Simulation summary

HSE06 on r²SCAN geometries run on Mg-doped 3C-SiC (F-43m) with 3.12% of the Si sites substituted (1.5×10²¹ cm⁻³), without spin-orbit coupling, periodic arrangement of neutral dopant atoms, undoped bulk r2SCAN cell dimensions (remark: not checked against measurements) finished: ΔE_CBM (doped minus undoped, host cores aligned) = 0.099 eV, CBM spectral weight = 98 %, Mg character at the bottom of the conduction band = 0.9 %, conduction-band-edge spin splitting ΔEc (minority − majority) = 0.005 eV
r²SCAN molecular dynamics run on AlN(0001) with 0.75 ML F (three per four top-layer Al atoms), recoil ejection of AlF from the surface, 1.00 nm² cell, 0 K, one simulation of a 13.59 eV kick along the outward normal to the whole AlF unit, which is anchored by 3 Al-N bonds and whose Al sits 1.67 Å below the top atom finished: sphere-integrated magnetic moment on the AlF fragment after 99.92 fs = 0.00 Bohr magnetons, sphere-integrated magnetic moment on the AlF fragment after 122.37 fs = 0.01 Bohr magnetons
r²SCAN+rVV10 run on one Ne atom on free-standing monolayer 1H-MoS2 with a double S vacancy spanning both faces at minimum separation, permeation TS (remark: bonds of the sheet break open) finished: distance from the midplane of the sheet = 0.00 angstrom, lateral distance from the defect center = 0.15 angstrom, Bader net charge Q_Ne = -0.09 e, distance from the guest Ne to the nearest Mo atom in the sheet = 2.23 angstrom, pore expansion (mean in-plane displacement of the nearest atoms away from the guest) = 0.63 angstrom, largest sheet-atom displacement = 0.69 angstrom
RPBE run on Pd diffusion along the coincidence interface of Rh(111) with O-terminated α-quartz SiO2(0001), matched at 13:4 surface cells, rotated by 13.9°, SiO2 strained by -1.5% and -1.5% (remark: the same calculation in r2SCAN missed its lab check; an idealized interface) finished: relative energy of substitutional Pd, referenced to the most stable Pd state there = 0.00 eV, ΔE(Pd_Rh–V_Rh) vs. the lowest-energy Pd configuration there = 0.11 eV, E(Pd interstitial or interstitialcy) − E(most stable Pd state there) = 1.15 eV
HSE06 on r²SCAN geometries run on amorphous Ga-Zn-O with Ga:Zn = 2:1, O atom (bonded to 1 Ga and 2 Zn; 3.92 Å from the defect) at interstitial H (charge +1; as a hydroxyl; nearest metals Ga at 2.4 Å, Zn at 2.5 Å, Zn at 2.6 Å, Ga at 2.8 Å and Ga at 3.1 Å) (remark: such values missed their lab check; a learned potential made the glass) finished: ¹⁷O NMR quadrupolar coupling parameter C_Q = 5.69 MHz
LDA on r²SCAN+rVV10 geometries run on shorted FeCAP made of (001)-oriented Pca21 HfO2 and Ta(110) electrodes, 8 cation layers in the film, Ta (bcc, Im-3m) strained to the film's in-plane lattice, sharp-interface monodomain model, P defined with respect to cubic fluorite (remark: not checked against measurements) finished: out-of-plane electric field in the film (negative when opposite to the polarization) = 3.8 MV/cm
r²SCAN molecular dynamics run on rearranged form of amorphous SiO2 with F, one impact of a neutral 50 eV Ar atom, incident along the normal, aimed at a point 0.1 Å from the middle of the widest gap between the top atoms, on a line that passes 1.84 Å from F 0.5 Å below the top and 1.56 Å from O 1.2 Å below the top, slab at 0 K, depths below the host's highest atom, negative above it (remark: one trajectory, not a mean; a learned potential made the glass) finished: distance of the incident particle from the nearest target atom 61.8 fs into the simulation = 2.07 angstrom, distance of the incident particle from the nearest target atom 180.7 fs into the simulation = 2.47 angstrom, distance of the incident particle from the nearest target atom 335.5 fs into the simulation = 2.45 angstrom
r²SCAN+rVV10 run on a 2-atom Mn cluster on monolayer MoSe2 (remark: this method missed its lab check; reactions weren't searched for, so a lower one may exist) finished: relative energy of the surface-bond-cleaving geometry versus the lowest-lying intact geometry = -2.29 eV
rev-vdW-DF2 run on isolated Ge adatom on the bare InAs(110) surface (remark: not checked against measurements) finished: adatom binding energy relative to the free atom (negative = bound) = -2.626 eV
optB88-vdW//rev-vdW-DF2 run on *NH3 → *NH2 + *H on Mo(321) predosed with chlorine to 7.2 atoms nm⁻², supercell area of 1.11 nm² (remark: the same calculation in rev-vdW-DF2 missed its lab check on clean surfaces' barriers) finished: reaction barrier measured from the adsorbed reactant = 1.09 eV, ETS − E(separately adsorbed products) = 1.70 eV, change in apparent activation energy relative to the clean surface, both measured from the gas phase = 0.40 eV
HSE06 on r²SCAN+rVV10 geometries run on zinc blende AlN co-doped with 8.33% Sr and 8.33% Ti on the cation sites, 0 GPa, Al40Sr4Ti4N48 quasirandom supercell, single configuration (remark: not checked against measurements) finished: energy above the wurtzite phase = 50.7 meV per formula unit
HSE06 on r²SCAN+rVV10 geometries run on wurtzite Zn0.67Mg0.33O with S on 4.17% of the anion sites, stress-free, one quasi-random Zn32Mg16O46S2 cell, lowest unconstrained path found for polarization reversal in 48 formula units (remark: not checked against measurements) finished: energy barrier for polarization reversal = 50.7 meV per formula unit
PBEsol on r²SCAN geometries run on PtAl2 (Fm-3m), Zr on Pt's site, rich limits set by the pure elements or spontaneous vacancies, ignoring other compounds (remark: not checked against measurements) finished: solution energy of Zr under Pt-rich conditions, relative to bulk Zr = 4.30 eV, solution energy of Zr under Al-rich conditions, relative to bulk Zr = 1.70 eV
a collision-limit estimate on ωB97M-V//PBE0-D3(BJ) run on gas-phase reaction Mo(PF3)3 → Mo(PF3)2 + PF3 (remark: not checked against measurements; a ground state's spin is unsure) finished: maximum possible log10 k∞ at 300 °C, k∞ in s⁻¹ = -1.6, maximum possible log10 k∞ at 400 °C, k∞ in s⁻¹ = 1.7
RPBE//rev-vdW-DF2 run on CH3CH2OH adsorbed on Ru(0001) precovered with 9.8 O per nm², 1.02 nm² cell (remark: the same calculation in rev-vdW-DF2 missed its lab check on clean surfaces) finished: chemisorption or physisorption energy (negative if bound) = -0.22 eV, E_ads − E_ads(clean surface), positive if weaker = -0.19 eV
DFT-r2SCAN run on amorphous In-Zn-O with In:Zn = 2:1, O atom (bonded to 3 In and 1 Zn; 2.64 Å from the defect) at an O vacancy holding one H (charge +1; as H on metal; the missing O was bonded to 4 In; nearest metals In at 1.9 Å, In at 2.1 Å, In at 2.4 Å, In at 2.6 Å and In at 3.3 Å) (remark: such values missed their lab check; a learned potential made the glass) finished: ¹⁷O NMR quadrupolar coupling parameter C_Q = 4.93 MHz, ηQ = 0.31
r²SCAN on HSE06 geometries run on alpha-Al2O3 (R-3c), Hf on Al's site next to Mg on Al's site, charge +1, spin 1/2, about C1 symmetry, nucleus: Al with 6 O at 1.85 to 1.96 Å, 1.94 Å from the atom with the most spin (remark: the isotropic part lacks core polarization) finished: ²⁷Al Fermi contact coupling A_iso = -13.0 MHz, axial part b of the aluminum-27 hyperfine interaction (A∥ = A_iso + 2b) = 0.63 MHz
r²SCAN ΔSCF run on m-HfO2, Lu-F pair (Lu_Hf–F_O), charge 0, on the O site with 3 Hf at 2.04 to 2.14 Å, atom: Lu with 6 O at 2.13 to 2.31 Å and 1 F at 2.22 Å, part of the defect (remark: such values missed their lab check, which had only other elements) finished: Lu 4d XPS chemical shift vs. Lu on the Hf site (q = -1) = 0.54 eV, initial-state contribution to the Lu 4d core-level shift relative to substitutional Lu on the Hf site in charge state -1 = 0.48 eV, core-hole screening contribution to the Lu 4d binding-energy shift with respect to substitutional Lu_Hf with charge -1 = 0.06 eV
DFT-r2SCAN run on arsenic vacancy near the interface between HfO2 and In-terminated InAs(001), distance into InAs from interface 1 of 5.0 Å, interface 1 being the upper (001) face of InAs with cation termination, against HfO2, neighbours 4 In (remark: one site in one model; shallow levels aren't counted) finished: equilibrium defect charge state across the full band gap of InAs = 1 e
r²SCAN+rVV10 run on rutile TiO2 supercell (16 formula units) with 1 In and 1 Ta substituting for Ti atoms, stress-free Cm structure, most stable atomic arrangement found, ideal rutile cell setting (a ≤ b) (remark: not checked against measurements; the rutile cell can't hold a distortion that may lower it; functionals disagree on how polar it is; undoped rutile TiO2 comes out much too soft; includes local shifts around the defects) finished: mean Ti polar displacement ⟨ua⟩ = 0.008 angstrom, mean Ti polar displacement along the b axis = 0.008 angstrom, mean Ti polar displacement ⟨uc⟩ = 0.022 angstrom
LAK on r²SCAN geometries run on amorphous In-Ga-O with In:Ga = 1:5, O atom (bonded to 1 In and 3 Ga; to 1 In and 2 Ga without the defect; 2.38 Å from the defect) at an O vacancy (charge 0; the missing O was bonded to 2 In and 2 Ga; nearest metals Ga at 1.0 Å, Ga at 2.2 Å, In at 2.2 Å, In at 2.8 Å and Ga at 3.2 Å) (remark: such values missed their lab check; a learned potential made the glass) finished: ¹⁷O NMR quadrupolar coupling parameter C_Q = -2.69 MHz
DFT-r2SCAN run on TiSi2 (Fddd, no. 70), I interstitial migration, resting state: I_Si + kicked-out Si, values at the highest TS for 3D diffusion, I coordination: 4 Si + 5 Ti, off-lattice host Si finished: QTAIM atomic charge q(I) = -0.76 e, iodine atomic volume V from Bader partitioning = 22.7 Å^3
B3LYP-D4/C-PCM run on the aqueous cleavage of the Si-H bond of SiF3-H by water (helped by H3PO4), 3 further explicit waters, etchant at 1 mol/L, associative path (remark: this method missed its lab check) finished: Gibbs free energy increase at 25 °C between the two points that define the ωB97M-V barrier = 71.2 kJ mol⁻¹
rev-vdW-DF2 run on CH/θ-CuAl2(001) (Al termination, N precoverage 5.5 nm⁻²), supercell area of 1.46 nm² (remark: this method missed its lab check on clean surfaces; the surface itself rearranges) finished: formation energy w.r.t. CH4(g) + H2(g) = 0.55 eV, E_ads − E_ads(clean surface), positive if weaker = -0.19 eV
r²SCAN-D4//ωB97X-D3(BJ) run on initial complex of Ga(C2H5)(CH3)2 with Al(CH3)3 on the gas-phase ligand-exchange pathway to Ga(CH3)3 + Al(C2H5)(CH3)2, multiplicity = 1 (remark: not checked against measurements) finished: enthalpy change from the free reactants at 298 K = -71.4 kJ mol⁻¹
DFT-HSE06 run on m-ZrO2, Pt-on-Zr substitution, net spin moment: 1 μB for charge -1, 0 μB for charge -2, metastable defect configuration for charge -1 (remark: one charge is never the lowest (negative U); the host also self-traps holes; such values missed their lab check) finished: PL FWHM (0 K, hole capture, initial charge -2) = 0.47 eV
harmonic transition-state theory on RPBE//rev-vdW-DF2 run on HCOOH(ads) → COOH(ads) + H(ads) on MeCp-covered Rh(111) (1.9 MeCp/nm²), supercell area of 1.57 nm² finished: log10(k_rev/s⁻¹) at 300 °C, per site at unit coverages = 4.7
HSE06 on r²SCAN geometries run on InP (F-43m), C on In's site at the In core of the 30° Shockley partial, Burgers vector 1/6⟨112⟩, line along ⟨110⟩, glide plane (111), core structure: glide set, with its core atoms paired along the line, one defect per 16.7 Å of line (remark: the same calculation in r2SCAN missed its lab check in Si; includes the potential of a charged line, which depends on the cell) finished: dislocation binding energy of the defect with charge +1, positive if attractive = 1.69 eV
DFT-HSE06 run on rutile GeO2 (P42/mnm), Ir on Ge's site, in its lowest form at each charge (remark: the supercell may bias an open shell's anisotropy; not checked against measurements) finished: hydrostatic strain-induced shift in formation energy for charge state q = 0 at ΔV/V = -1.5% = 104 meV, hydrostatic strain-induced shift in formation energy for charge state q = 0 at ΔV/V = +1.5% = -96 meV, change in defect formation energy at -2% biaxial strain in the (001) plane for charge state 0 = 84 meV, change in defect formation energy at +2% biaxial strain in the (001) plane for charge state 0 = -14 meV, strain-induced shift in formation energy for charge state q = 0, uniaxial stress along [100], ε = -1% = 6 meV, strain-induced shift in formation energy for charge state q = 0, uniaxial stress along [100], ε = +1% = -8 meV
ωB97X-D3(BJ) run on gaseous WOCl4(thf)⁺, doublet, cation of: tetrachlorooxo(tetrahydrofuran)tungsten finished: Hirshfeld charge on W = 0.68 e, Hirshfeld charge on the terminal O atom bonded to the central W = -0.20 e, least positive Hirshfeld charge at a single Cl center = -0.01 e, maximum Hirshfeld partial charge among the Cl atoms = 0.04 e, Hirshfeld charge on the THF ligand = 0.43 e, Hirshfeld spin density on W = 0.01
HSE06 on r²SCAN geometries run on amorphous mixed oxide of indium, gallium and zinc in the atomic proportions 3:2:1, O atom (bonded to 1 In, 1 Ga and 2 Zn; 2.73 Å from the defect) at an O vacancy with one H 2.9 Å away (charge -1; as H on metal; the missing O was bonded to 1 In, 1 Ga and 2 Zn; the metals nearest to the vacant site are Ga at 1.7 Å, In at 1.9 Å, Zn at 2.2 Å, Zn at 2.3 Å and In at 3.6 Å) (remark: such values missed their lab check; a learned potential made the glass; it may ionize in a larger cell; metals trap two of the electrons, and in HSE06 such forms are almost never as stable as charge +1) finished: ¹⁷O NMR quadrupolar coupling parameter C_Q = -3.27 MHz
RPBE on r²SCAN geometries run on single free layer of graphene, one impact of a neutral 15 eV Ar atom, incident along the normal, aimed at a point 0.1 Å from the highest C atom, on a line that passes 0.10 Å from C at the top and 1.36 Å from C at the top, slab at 0 K, at the moment of the greatest force on the projectile (remark: not checked against measurements; one trajectory, not a mean) finished: potential energy V (zero for the slab at rest with the projectile far away) = 8.73 eV